Computed values

| Formula | Space group | Case | Functional | Remark | Result |
|---|---|---|---|---|---|
| a-InGaZnO (In:Ga:Zn = 4:1:1) | - | O atom (neighbours Zn at 2.05 Å (which has 4 O), Ga at 2.05 Å (5 O), In at 2.17 Å (5 O), In at 2.23 Å (5 O)), quenched structure 4, no defects, broadening of 1 eV, energy axis shifted so the ZnO peak matches experiment | r²SCAN with a full core hole | not checked against measurements; a learned potential made the glass | cross section at the 1st of 3 maxima in the O K-edge NEXAFS spectrum 0.99 Mb; O K-edge XAS peak cross-section (peak 2 of 3) 0.74 Mb; photoabsorption cross-section σ at the 3rd of 3 O K-edge peaks 0.56 Mb |
| a free-standing (100) film of 8 cation layers cut from tetragonal (P42/nmc) HfO2 | - | indexed on a 3.6 × 3.6 × 5.2 Å cell, with 5 H2O taken up on each face per 37 Å² cell | one-shot HSE06 on r²SCAN+rVV10 orbitals and geometries | not checked against measurements; it may have no barrier to the lower form; some molecules are loosely bound and turn easily; sensitive to the arrangement of H; only metastable; the k-mesh can miss a band edge | χ (bulk CBM, two-surface average) 0.56 eV |
| Al/Ta co-substituted rutile TiO₂ (1 Al and 1 Ta per 8 f.u., each replacing one Ti) | - | fully strained single-domain (101) epilayer on MoO₂, lowest-energy configuration sampled, SG P1, axes as in ideal rutile, at 0 K and constant strain | LDA | the same calculation in r2SCAN+rVV10 missed its lab check; for one orientation of the dopants; undoped rutile TiO2 comes out much too soft | smallest eigenvalue of the static dielectric tensor 81.7; second-largest eigenvalue of the total (electronic + ionic) dielectric tensor 107; largest principal component of the total (electronic + ionic) static dielectric tensor 170 |
| glassy InGaZnO₄ | - | O atom (neighbours Ga at 1.95 Å (which has 4 O), Zn at 2.11 Å (4 O), Zn at 2.17 Å (5 O), In at 2.20 Å (5 O); 2.24 Å from the defect) at an O vacancy (charge +2; the missing O was bonded to 1 In, 1 Ga and 2 Zn; nearest metals Zn at 1.9 Å, Ga at 2.4 Å, Zn at 2.5 Å, In at 2.6 Å and Ga at 3.4 Å), smeared by 1 eV, energy axis anchored to the peak position measured for ZnO | r²SCAN with a full core hole | not checked against measurements; a learned potential made the glass; includes a lasting rearrangement of the glass | cross section at the 1st of 2 maxima in the O K-edge NEXAFS spectrum 1.42 Mb; O K-edge XAS peak cross-section (peak 2 of 2) 0.40 Mb |
| a single Ta adatom on monolayer 1T-PtSe2 | - | including any reaction with the surface | r²SCAN+rVV10 | this method missed its lab check; an atom lies within the surface; it reacts with the surface, and a lower structure may well be missing | adatom binding energy E_b, free-atom reference (positive = bound) 7.44 eV |
| gas-phase reaction BBr2 → BBr + Br | - | - | a collision-limit estimate on ωB97M-V//PBE0-D3(BJ) | not checked against measurements | upper limit of log10 k∞ (k∞ in s⁻¹) at 200 °C -12.7; upper limit of log10 k∞ (k∞ in s⁻¹) at 300 °C -7.8; upper limit of log10 k∞ (k∞ in s⁻¹) at 400 °C -4.4 |
| the reaction Al(CH2CHCH2)I* → Al(CH2CHCH2)* + I* on Al/Rh-terminated RhAl(110) | - | - | rev-vdW-DF2 | DFT didn't follow the whole path | d_TS(Al-I), breaking bond 2.95 Å; ν_imag of the transition state (magnitude, slab frozen) 24 cm⁻¹; q_Bader(ads) at the TS 0.67 e; ZPE correction to E_a,fwd -0.02 eV |
| SiF₃CH₃ adsorbed on the W (110) facet | - | - | r²SCAN+rVV10//rev-vdW-DF2 | the same calculation in rev-vdW-DF2 missed its lab check on binding energies | Gibbs free energy change on adsorption (harmonic) at 200 °C and 10 Pa 0.69 eV; Gibbs free energy change on adsorption (harmonic) at 300 °C and 10 Pa 0.91 eV; Gibbs free energy change on adsorption (harmonic) at 400 °C and 10 Pa 1.13 eV |
| elemental Cu in bulk form | Fm-3m | etch reaction Cu(s) + Htfac(g) → Cu(tfac)(g) + 0.5 H2(g) (tfac = trifluoroacetylacetonate) | RPBE//r²SCAN+rVV10 | only r2SCAN+rVV10 has a lab check's verdict | overall energy of reaction per atom etched 1.88 eV |
| amorphous Ga2O3 | - | H atom (neighbours Ga at 1.71 Å (which has 3 O), Ga at 1.74 Å (4 O); nearest O at 2.50 and 2.58 Å) at an O vacancy holding one H (charge 0; as H on metal; the missing O was bonded to 3 Ga; nearest metals Ga at 1.8 Å, Ga at 1.8 Å, Ga at 1.9 Å, Ga at 3.1 Å and Ga at 3.7 Å) | r²SCAN | not checked against measurements; a learned potential made the glass; this form is never the stable one in HSE06 | ¹H isotropic hyperfine coupling constant -0.8 MHz; principal value of A(¹H) with the smallest magnitude 1.6 MHz; ¹H hyperfine interaction along the principal axis of second-strongest coupling -1.8 MHz; ¹H A-tensor principal value (largest by absolute value) -2.2 MHz |
| C | Fd-3m | in compression along [100], other stresses relaxed | r²SCAN | - | tensile modulus at low strain 1093 GPa |
| CH₂CHCH adsorbate on a Si/Ti-terminated (131) slab of C54-type TiSi₂ (bulk axes a < b < c) | - | - | optB88-vdW//rev-vdW-DF2 | the same calculation in rev-vdW-DF2 missed its lab check | ΔE_form (ref. CH₄(g) and H₂(g)) 2.01 eV |
| single Ru atom on Se-deficient freestanding monolayer 1T-HfSe₂, one Se atom removed from the top surface | - | - | rev-vdW-DF2 on r²SCAN+rVV10 geometries | the same calculation in r2SCAN+rVV10 missed its lab check; may not be converged | binding energy at the most stable site, relative to the free atom (positive = bound) 5.78 eV; ΔE_TS for atom permeation, referenced to the gas-phase atom -4.61 eV; energy of the lowest-energy site referenced to the adatom on the pristine sheet -0.92 eV; energy at the top of the pass-through path measured from the adatom state on the pristine monolayer 0.26 eV |
| perovskite phase of NdAlO₃ | - | relaxed to zero stress, R3̄c symmetry | r²SCAN+rVV10 | not checked against measurements; functionals give different space groups; 4f levels left out | oxygen character of the valence-band-edge states 0.94; neodymium character of the valence-band-edge states 0.06; normalized projection of the CBM onto Nd atoms 0.80; normalized projection of the CBM onto O atoms 0.20 |
| polar orthorhombic (Pca21) ZrO2 with Bi on 12.5% of the cation sites and compensating vacancies on 3.12% of the O sites | - | stress-free, one quasi-random Zr28Bi4O62 cell, single domain, axis 1 the long one and 3 along the polarization as counted from fluorite | r²SCAN | not checked against measurements | 33 component of the piezoelectric stress tensor e -1.64 C m⁻²; 31 component of the piezoelectric stress tensor e -2.01 C m⁻²; 32 component of the piezoelectric stress tensor e -1.98 C m⁻²; 15 component of the piezoelectric stress tensor e -0.46 C m⁻²; 24 component of the piezoelectric stress tensor e 0.68 C m⁻² |
| wurtzite Al₀.₆₇Sc₀.₃₃N doped with 8.33% B on the cation sites | - | (0001) monodomain film, in-plane biaxial strain +3%, a single quasi-random Al₂₈Sc₁₆B₄N₄₈ configuration | r²SCAN+rVV10 | this method missed its lab check; functionals disagree widely | clamped-film piezoelectric coefficient d33,f along the film normal 23.82 pm/V |